DFT results

| compound | system | functional | remark | result |
|---|---|---|---|---|
| OSG network (SiCOH) of composition Si₂₇C₁₈O₄₅H₅₄ with 1.5 silicon atoms per CH3 group | reaction Si-O + NH3 → Si-NH2 + H-O of one molecule with one Si-O bond, at one 1.63 Å bond selected for a low product energy, attacked Si coordinated by 3 O and 1 C, leaving O by 2 Si, Si–O–Si angle 138° | r²SCAN+rVV10 | the glass is a bond-switching model; rough, as the saddle's unstable mode wasn't resolved | zero-point correction to the transition-state energy (relative to the free gas and the empty glass) 0.07 eV |
| bare TiN(100) surface | reaction C4H12NSi* + H2 → C4H13NSi + H* at a full inhibitor layer of bis(dimethylamino)dimethylsilane (bound by SiMe2(NMe2)2 → SiC4H12N* + C2H6N*; 1.1 per nm²), surface cell area 1.78 nm² | r²SCAN+rVV10 | its electronic state is in doubt; other bonds change too | zero-point correction to the transition-state energy (relative to the separated reactants) 0.17 eV |
| (0001) surface of β-Si₃N₄ covered by 6.0 NH₂ and 6.0 NH per nm² | reaction N-H* + Ir(acac)3 → N-Ir(acac)2* + Hacac (first ligand exchange), 1.50 nm² supercell | r²SCAN+rVV10 | a structure isn't fully relaxed | zero-point correction to the transition-state energy (relative to the separated reactants) -0.03 eV; zero-point correction to the adsorption energy before reaction 0.00 eV; zero-point correction to the reaction energy (from the separated reactants to the separated products) -0.01 eV |
| SrTiO₃ glass | reaction Ti-O + H2O → Ti-OH + H-O of one molecule with one Ti-O bond, Ti–O scission at a site chosen as representative, 1.83 Å bond, target Ti bound to 5 O, leaving-group O shared by 2 Ti and 2 Sr at 90°, 94° and 129° to the cleaved bond | r²SCAN+rVV10 | a learned potential made the glass; other bonds change too; the attacked bond doesn't fully break | zero-point correction to the transition-state energy (relative to the free gas and the empty glass) 0.03 eV; zero-point correction to the reaction energy (from the free gas and the empty glass) 0.08 eV |
| amorphous SiOₓ with x = 1.75 (modelled as Si40O70) | reaction Si-O + HF → Si-F + H-O of one molecule with one Si-O bond, at one 1.62 Å bond picked as typical, with the attacked Si bonded to 4 O, and the leaving O to 2 Si at an angle of 135° to the bond | r²SCAN+rVV10 | the glass is a bond-switching model; the attacked bond doesn't fully break; a higher saddle may lie on the way | zero-point correction to the transition-state energy (relative to the free gas and the empty glass) 0.04 eV |
| a-SiC:H with 42 at.% H (modeled as Si₄₀C₄₄H₆₀) | reaction Si-Si + HF → Si-F + H-Si of one molecule with one Si-Si bond, one representative reaction site, Si(a)–Si(b) = 2.4 Å, attacked Si(a) bonded to 1 H, 1 C, 2 Si, leaving Si(b) bonded to 3 C, 1 Si, ∠Si(a)–Si(b)–X = 89°, 111°, 119° | r²SCAN+rVV10 | the glass is a bond-switching model; other bonds change too; the highest of 2 saddles | zero-point correction to the transition-state energy (relative to the free gas and the empty glass) -0.08 eV |
| amorphous organosilica (SiCOH) with a quarter of its siloxane linkages replaced by Si-CH₂-Si (represented by Si₃₂C₁₆O₄₈H₃₂) | reaction Si-C + HCl → Si-Cl + H-C of one molecule with one Si-C bond, for one representative 1.86 Å Si–C bond, attacked Si coordinated by 2 O and 2 C, leaving C by 2 H and 2 Si, at 107°, 110° and 115° to the breaking bond | r²SCAN+rVV10 | the glass is a bond-switching model; rough, as the saddle's unstable mode wasn't resolved | zero-point correction to the transition-state energy (relative to the free gas and the empty glass) 0.09 eV |
| clean Si(001)-2×1, with one Ge atom in the nearest like top site that isn't bonded to the site | reaction PH3(g) → PH2* + H* (dissociative adsorption) at the two atoms of one dimer (bare Si and bare Si), 2.36 nm² cell | r²SCAN+rVV10 | - | zero-point correction to the transition-state energy (relative to the separated reactants) 0.00 eV; zero-point correction to the reaction energy (from the separated reactants to the product) 0.06 eV |
| bare wurtzite ZnO(10-10) | etch step PF3(g) → F (on 2 Zn) + PF2 (on 1 O and 1 Zn) (PF3 breaking its P-F bond), 1.34 nm² cell | r²SCAN+rVV10 | the saddle covers only a later part of the step | zero-point correction to the transition-state energy (relative to the separated reactants) 0.00 eV |
| HfO₂ glass | reaction Hf-O + NH3 → Hf-NH2 + H-O of one molecule with one Hf-O bond, single reaction site chosen for low ETS and low E_product, 1.92 Å bond, first shell of attacked Hf: 7 O, of leaving O: 2 Hf, θ(Hf–O–Hf) = 113° | r²SCAN+rVV10 | a learned potential made the glass; other bonds change too; the attacked bond doesn't fully break | zero-point correction to the transition-state energy (relative to the free gas and the empty glass) 0.03 eV; zero-point correction to the reaction energy (from the free gas and the empty glass) 0.13 eV |
| amorphous Ta2O5 with 4.7 OH per nm² | reaction O-H* + MoO2(acac)2 → O-MoO2(acac)* + Hacac (MoO2(acac)2 = bis(acetylacetonato)dioxomolybdenum), 1.27 nm² cell | r²SCAN+rVV10 | one patch of a glass that a learned potential made; the slab has a lower form | zero-point correction to the transition-state energy (relative to the separated reactants) -0.01 eV |
| monoclinic ZrO₂(-111), hydroxylated (4.5 bridging OH per nm²) | reaction C4H9O2* + H2O → C4H10O2 + OH* at a full inhibitor layer of butanal (bound by butanal + H* → C4H9O*; 3.0 per nm²), surface cell area 1.33 nm² | r²SCAN+rVV10 | - | zero-point correction to the transition-state energy (relative to the separated reactants) 0.09 eV |
| amorphous SiO2 with 4.1 F per nm² | etch step (*O)2SiF2 + HF(g) + HF(g) → (*O)SiF3 + *OH + HF(g) (HF breaking the Si-O back bond, with a second HF as the proton's relay), at the Si that starts bonded to F at 1.56, F at 1.58, O at 1.60 and O at 1.61 Å, whose 1.61 Å bond breaks, 1.45 nm² cell | r²SCAN+rVV10 | one patch of a glass that a learned potential made; one site of one small amorphous model; the surface is metastable, as it has a lower form | zero-point correction to the transition-state energy (relative to the separated reactants) 0.07 eV; zero-point correction to the reaction energy (from the separated reactants to the separated products) 0.09 eV |
| bare W(110) slab | reaction C4H11OSi* + H2O → SiMe3(OMe) + OH* at a full inhibitor layer of methoxytrimethylsilane (bound by SiMe3(OMe) → SiC4H11O* + ½ H2; 2.7 per nm²), surface cell area 1.48 nm² | r²SCAN+rVV10 | some of the layer's molecules broke further as it was packed | zero-point correction to the transition-state energy (relative to the separated reactants) 0.01 eV |
| amorphous Si₃₀B₈O₇₂ (borosilicate glass, 4 B : 15 Si) | reaction B-O + HF → B-F + H-O of one molecule with one B-O bond, at one 1.37 Å bond chosen for a low-energy saddle point, where the B under attack has 3 O neighbours and the leaving O has 1 B and 1 Si, its other bond lying at 125° to this one | r²SCAN+rVV10 | the glass is a bond-switching model; the attacked bond doesn't fully break | zero-point correction to the transition-state energy (relative to the free gas and the empty glass) -0.02 eV; zero-point correction to the reaction energy (from the free gas and the empty glass) 0.09 eV |
| Si₃₆N₂₂C₂₈H₅₄ model of a-SiCN:H at 39 at% H | reaction Si-C + H2 → Si-H + H-C of one molecule with one Si-C bond, a single 1.92 Å bond, picked for its low TS energy, between the attacked Si (bound to 2 N, 2 C) and the leaving C (bound to 1 H, 3 Si, angles to the bond 93°, 102°, 146°) | r²SCAN+rVV10 | the glass is a bond-switching model; other bonds change too | zero-point correction to the transition-state energy (relative to the free gas and the empty glass) 0.10 eV |
| Cu₂O(100) with 5.6×10¹⁴ cm⁻² bridging OH (copper native oxide model) | reaction C2H5O* + H2 → EtOH + H* at a full inhibitor layer of ethanol (bound by EtOH + OH* → C2H5O* + H2O; 5.6 per nm²), surface cell area 1.43 nm² | r²SCAN+rVV10 | - | zero-point correction to the transition-state energy (relative to the separated reactants) 0.11 eV |
| 7 at.% F-doped silica glass (SiOF) modeled as Si₃₆F₈O₆₈ | reaction Si-O + H2 → Si-H + H-O of one molecule with one Si-O bond, at a typical Si–O–Si linkage of 128°, breaking bond 1.62 Å, target Si bonded to 4 O, leaving O to 2 Si | r²SCAN+rVV10 | the glass is a bond-switching model; a higher saddle may lie on the way | zero-point correction to the transition-state energy (relative to the free gas and the empty glass) 0.13 eV |
| borophosphosilicate glass with three B and two P to 14 Si (modelled as Si28B6P4O75) | reaction Si-O + NH3 → Si-NH2 + H-O of one molecule with one Si-O bond, at one 1.61 Å bond picked as typical, with the attacked Si bonded to 4 O, and the leaving O to 2 Si at an angle of 139° to the bond | r²SCAN+rVV10 | the glass is a bond-switching model; a higher saddle may lie on the way | zero-point correction to the transition-state energy (relative to the free gas and the empty glass) -0.01 eV |
| organosilicate glass (SiCOH) with CH3/Si = 1 (Si₂₂C₂₂O₃₃H₆₆ model) | reaction Si-O + HBr → Si-Br + H-O of one molecule with one Si-O bond, at one 1.65 Å bond selected for a low product energy, attacked Si coordinated by 3 O and 1 C, leaving O by 2 Si, Si–O–Si angle 128° | r²SCAN+rVV10 | the glass is a bond-switching model; rough, as the saddle's unstable mode wasn't resolved | zero-point correction to the transition-state energy (relative to the free gas and the empty glass) 0.12 eV |
| HfSiO₄ glass | reaction Hf-O + H2O → Hf-OH + H-O of one molecule with one Hf-O bond, reaction at Hf in 6-fold O coordination, cleaving a representative 1.98 Å bond to O that links 1 Si and 1 Hf at an angle of 134° | r²SCAN+rVV10 | a learned potential made the glass; other bonds change too; the attacked bond doesn't fully break | zero-point correction to the transition-state energy (relative to the free gas and the empty glass) 0.09 eV; zero-point correction to the reaction energy (from the free gas and the empty glass) 0.11 eV |
| amorphous SiO2 with one OH group to six Si (modelled as Si36O75H6) | reaction Si-OH + HF → Si-F + H2O of one molecule with one Si-OH bond, at one 1.61 Å bond picked as typical, with the attacked Si bonded to 4 O, and the leaving O to 1 H and 1 Si at an angle of 124° to the bond | r²SCAN+rVV10 | the glass is a bond-switching model; the highest of 2 saddles | zero-point correction to the transition-state energy (relative to the free gas and the empty glass) 0.03 eV |
| Si₄O₅N₂ glass | reaction Si-N + H2O → Si-OH + H-N of one molecule with one Si-N bond, at one 1.84 Å bond picked for a low transition state and for a low product, with the attacked Si bonded to 3 O and 1 N, and the leaving N to 3 Si at angles of 110° and 142° to the bond | r²SCAN+rVV10 | a learned potential made the glass; rough, as the saddle's unstable mode wasn't resolved | zero-point correction to the transition-state energy (relative to the free gas and the empty glass) 0.10 eV |
| amorphous SiBCN with 8 at.% H (Si₂₈B₂₄N₅₄C₈H₁₀ model) | reaction Si-C + H2O → Si-OH + H-C of one molecule with one Si-C bond, at one Si–C bond (1.82 Å) chosen for its low-lying transition state, where the attacked Si has 3 N and 1 C neighbors and the leaving C has 1 B and 2 Si, at 106° and 133° to the bond | r²SCAN+rVV10 | the glass is a bond-switching model; other bonds change too; this glass's gap and easiest reactions may be those of defects; the attacked bond doesn't fully break; counted from a lower form of the glass | zero-point correction to the transition-state energy (relative to the free gas and the empty glass) -0.05 eV; zero-point correction to the reaction energy (from the free gas and the empty glass) 0.08 eV |